According to DFT-HSE06, the Y–Zr complex (Y_Hf–Zr_Hf) in HfO2 (Pca21, No. 29) (charge 0, spin 1/2, about C1 symmetry, nucleus: O with 3 Hf at 2.05 to 2.15 Å, 2.7 Å from the atom with the most spin) (remark: the electron may be partly the host's own) has an isotropic ¹⁷O hyperfine constant A_iso of -5.50 MHz, a ¹⁷O anisotropic HFCC A_aniso (A∥ = A_iso + 2A_aniso) of -6.55 MHz, an electric quadrupole interaction constant eQV_zz/h of O-17 of 1.12 MHz, an asymmetry parameter η of 0.62, a ∫(ρ↑ − ρ↓) dV over the atom's Voronoi cell of 0.036 electrons and a local s-channel spin population (PAW-sphere projection) of 0.001 electrons.
At the PBEsol on HSE06 geometries level, Mg on Al's site next to Mg on Al's site in α-Al2O3 (R-3c) (charge 0, spin 1, about Ci symmetry, nucleus: O with 3 Al at 1.85 to 1.93 Å and 1 Mg at 2.04 Å, 2.55 Å from the atom with the most spin, mean of 2 alike) shows an isotropic ¹⁷O hyperfine constant A_iso of -1.79 MHz, a ¹⁷O anisotropic HFCC A_aniso (A∥ = A_iso + 2A_aniso) of -4.99 MHz, an electric quadrupole interaction constant eQV_zz/h of O-17 of 3.25 MHz and a ∫(ρ↑ − ρ↓) dV over the atom's Voronoi cell of 0.061 electrons.
At the DFT-HSE06 level, the C–Ti complex (C_O–Ti_Zr) in m-ZrO2 (charge +1, spin 1/2, on the O site with 3 Zr at a mean 2.09 Å, about C1 symmetry, nucleus: O with 2 Zr at 2.01 to 2.03 Å and 1 Ti at 2.28 Å, 2.61 Å from the atom with the most spin) (remark: this charge is never the stable one) shows an isotropic ¹⁷O hyperfine constant A_iso of -9.97 MHz, a ¹⁷O anisotropic HFCC A_aniso (A∥ = A_iso + 2A_aniso) of -4.85 MHz, an electric quadrupole interaction constant eQV_zz/h of O-17 of -0.51 MHz, an asymmetry parameter η of 0.86, a ∫(ρ↑ − ρ↓) dV over the atom's Voronoi cell of 0.035 electrons and a local s-channel spin population (PAW-sphere projection) of 0.001 electrons.